First-principles data

Task: estimate the r2SCAN+rVV10 shifted to the HSE06 gap result for C10H8O8Zn [C2/c].
Answer: zero-frequency electronic refractive index 1.89, electronic contribution to the dielectric constant 3.57, optical constant n at 589 nm 2.06, optical anisotropy Δn in the long-wavelength limit 0.331, optical birefringence at 589 nm 0.537 and Abbe no. 4.4

Task: estimate the r2SCAN+rVV10 shifted to the HSE06 gap result for triclinic Na2Mg(SO4)2·16H2O [P-1].
Answer: zero-frequency electronic refractive index 1.44, electronic contribution to the dielectric constant 2.08, optical constant n at 589 nm 1.45, optical anisotropy Δn in the long-wavelength limit 0.007, optical birefringence at 589 nm 0.007 and Abbe no. 86

Task: estimate the r2SCAN shifted to the HSE06 gap result for monoclinic barium bismuth niobium oxide Ba2BiNbO6 [C2/m].
Answer: zero-frequency electronic refractive index 2.26, electronic contribution to the dielectric constant 5.10, optical constant n at 589 nm 2.35, optical anisotropy Δn in the long-wavelength limit 0.017, optical birefringence at 589 nm 0.013 and Abbe no. 17

Task: estimate the r2SCAN+U shifted to the HSE06 gap result for trigonal titanium tantalum molybdenum oxide TiTaMoO6 [P-31c].
Answer: zero-frequency electronic refractive index 2.41, electronic contribution to the dielectric constant 5.79, optical constant n at 589 nm 2.60, optical anisotropy Δn in the long-wavelength limit 0.147, optical birefringence at 589 nm 0.175 and lowest photon energy with direct absorption coefficient α_dir ≥ 1 μm⁻¹ 2.45 eV